Calculated properties

| crystal | symmetry | system | experimental value | method | remark | result |
|---|---|---|---|---|---|---|
| ZnCuAs(110) slab | F-43m, no. 216 | 4.1 Å thin film | - | r2SCAN+rVV10 | - | surface energy 0.74 J/m² |
| vanadium(V) oxide | P21/c, no. 14 | two-dimensional structure, 1-layer | V2O5 (Pmmn): electron affinity = 6.46 eV | N12 | - | electron affinity 6.50 eV |
| GaAlLa2Ca2S8 | Pm, no. 6 | - | - | GGA-PBEsol | - | volume 22.6 Å³ per atom |
| BiPd9Hf2 | P4/mmm, no. 123 | neutral vacant Pd site (site 3 of 4), 24-atom cell, μ_i = μ_i(pure element) | - | GGA-PBEsol | - | defect formation energy 2.42 eV |
| CaPd2Au4 | I4/mmm | - | - | r2SCAN+SOC | - | density of states within about 0.2 eV of the Fermi level 0.335 states/eV per atom |
| tin(IV) sulfide | Fd-3m, no. 227 | Cu-on-Sn substitution, with 6.25% copper | - | DD-r2SCANH | - | net spin moment of the cell 1 μB; largest spin moment on one atom 0.256 μB |
| Ti7C3N4 | R-3m, no. 166 | - | - | HSE | - | energy of formation -1.53 eV per atom |
| CaAlB3O7 | Cmme | neutral B vacancy (site 1 of 2), 48-atom cell, from the pure elements | - | MACE-MPA-0 (machine-learned potential) | - | defect formation energy 10.71 eV |
| InAl2As3 | Pmn21 | (100) surface, 4.1 Å film | - | rev-vdW-DF2 | doubtful: it includes the strain energy of another functional's geometry | surface energy 0.65 J/m² |
| SrSnS2 | P21/m | (010) surface, 10.4 Å film | - | GGA-PBEsol | - | surface energy 0.66 J/m² |
| Al7Ag4(001) slab | C2/m, no. 12 | 13.1 Å thin film | - | HSE12s | - | theoretical band gap 0.00 eV |
| chromium diphosphide(100) slab | C2/m, no. 12 | 7.1 Å thin film | - | HSE | doubtful: it includes the strain energy of another functional's geometry | surface energy 1.72 J/m² |